DFT results

tetragonal SnO2(101)/hexagonal MoS2(0001) heterojunction by r²SCAN+rVV10 with HSE06 band edges -> VBO (SnO2 relative to MoS2) -2.50 eV, CBO (SnO2 relative to MoS2) -1.09 eV
cubic ScS(100) contact to cubic NaF(100) by r²SCAN+rVV10 with HSE06 band edges (remark: this method failed a lab check: a barrier's change between two metals on one substrate) -> φBn 2.71 eV, φBp 6.12 eV
Ta3B4/InAlAs2(110) interface by r²SCAN with HSE06 band edges (remark: this method failed its lab check) -> φBn 0.27 eV, φBp 1.09 eV
B2Ti2O7 on a 4H-SiC substrate by dielectric-dependent PBE0 (remark: a learned potential made the glass) -> computed insulator band gap 6.172 eV
α-In2Se3 monolayer (tetrahedral In down)/HfTe2 interface by r²SCAN+rVV10 -> work of separation without relaxation 0.263 J/m2, vertical separation dz at the interface 3.316 Å, contact work function 4.880 eV, E_vac(with sheet) − E_vac(without sheet) 1.364 eV
SiO2 with a Be3W overlayer by r²SCAN with HSE06 band edges (remark: a learned potential made the glass; doubtful) -> φBp 5.307 eV
orthorhombic TiGe2(111) on top of tetragonal Nb3Si(100) by r²SCAN+rVV10 -> W_sep 3.45 J/m2, minimum atom–atom distance between film and substrate 2.42 Å, junction contact potential 0.85 eV
cubic La(110) on top of tetragonal La2O2Te(103) by r²SCAN+rVV10 (remark: this method failed a lab check: work of separation) -> W_sep 1.18 J/m2